Simulation summary

Q: What does DFT-PBEsol give for a Bi-for-Po substitution (Bi_Po) in cubic La4PoTe3 (space group Pm-3m) (1-in-4 replacement) (remark: doubtful)?
A: The substitution energy is 0.29 eV.

Task: estimate the DFT-HSE06 result for Zr4Ir3Co (space group Pm).
Answer: density of states within about 0.4 eV of the Fermi level 0.468 states/eV per atom

Task: estimate the DFT-HSE06 result for an Al-for-In substitution (Al_In) in tetragonal CuInCl4 (space group I-4) (20% Al-doped) (remark: doubtful).
Answer: theoretical widest gap near the Fermi level 3.068 eV

Q: What does DFT-PBEsol give for the (100) surface of Mg2Cd3Te5 (space group C2) (5.1 Å film)?
A: The electron affinity is 4.00 eV.

Task: estimate the DFT-r2SCAN result for a (010) thin film of Ba3SnCl2 (ca. 10 Å thick, in the ordered crystal's own setting, outermost Ba sites occupied by Pb).
Answer: density of states within about 0.2 eV of the Fermi level 0.286 states/eV per atom

Task: estimate the DFT-r2SCAN result for a Nb-for-Sc substitution (Nb_Sc) (13-fold site) in tetragonal Sc3CoAu2 (space group P4/mmm) (1-in-12 replacement).
Answer: lattice constant a 3.267 Å, lattice constant c 10.17 Å, mean distance from the doped site to its 13 nearest neighbours 2.930 Å and change in volume per atom -0.325 %

Task: estimate the DFT-PBEsol result for monoclinic In5NAsP2Sb (space group Pm).
Answer: volume 25.4 Å³ per atom

Q: What does DFT-HSE06 give for a neutral Ti-site vacancy (V_Ti) (next to 8 Al, 1 Ta and 3 Ti) in orthorhombic Ti5TaAl6 (space group Cmmm) (36 atoms per supercell)?
A: The density of states within about 0.4 eV of the Fermi level is 0.546 states/eV per atom.

Task: estimate the DFT-PBEsol result for a (100) slab of tetragonal SrNiSiN (space group P4/nmm) (5.6 Å thick film).
Answer: density of states within about 0.2 eV of the Fermi level 0.415 states/eV per atom

Q: What does DFT-r2SCAN give for hexagonal Zr4InGeN2 (space group P-6m2)?
A: The lattice constant a is 3.298 Å and the lattice constant c is 14.16 Å.

Q: What does SevenNet-0 (machine-learned potential) give for Zn substituting for Mn in Hf2MnFeIr2Al2 (space group P-4m2) (1 in 4)?
A: The substitution energy is 0.18 eV.

Task: estimate the DFT-PBEsol result for the (10-10) surface of Zr2TiAl3 (space group P63/mmc) (14.0 Å film).
Answer: density of states within about 0.2 eV of the Fermi level 1.048 states/eV per atom

Task: estimate the HISS result for a (100) slab of tetragonal Pt4Pd4Bi (space group I4/mmm) (8.5 Å thick film) (remark: doubtful: it includes the strain energy of another functional's geometry).
Answer: surface energy 1.49 J/m²

Q: What does HSE06+D3(BJ) give for a 2D sheet of monoclinic Ta2Mo3S5Se5 (space group Cm) (1L nanosheet)?
A: The density of states within about 0.2 eV of the Fermi level is 0.280 states/eV per atom.

Task: estimate the DFT-r2SCAN result for K substituting for Rb in RbSn2Br5 (space group Fmmm) (1 in 4).
Answer: lattice constant a 11.96 Å, lattice constant b 11.97 Å, lattice constant c 14.92 Å, mean distance from the doped site to its 10 nearest neighbours 3.606 Å and change in volume per atom -0.948 %

Task: estimate the rev-vdW-DF2 result for a neutral Y-on-Sc antisite (site 1 of 4) in YSc4AlN6 (space group Pm) (24-atom cell, from the pure elements) (remark: doubtful: it includes the strain energy of another functional's geometry).
Answer: formation energy 1.27 eV